First-principles data

Within HSE06, the (010) IrAsTe surface [P21/c, monoclinic] (d_slab = 12.3 Å) is found to have a calculated band-gap energy of 0.50 eV. the (001) CaRuO3 surface [Pnma, orthorhombic] (d_slab = 7.9 Å) was studied in MACE-MPA-0 (machine-learned potential), where its surface energy γ equals 1.17 J m⁻². As measured, La2O3 (C-form, Ia-3) has an optical gap of 5.6 eV (film, onset of strong absorption, UV absorption edge). cubic La2O3 was studied in DD-r²SCANH, where its calculated largest gap near EF equals 5.877 eV and its calculated E_LUMO − E_HOMO equals 5.877 eV. ScHfIr2 [P4/mmm] was studied in PBEsol, where its Debye temperature derived from elastic moduli equals 288.8 K.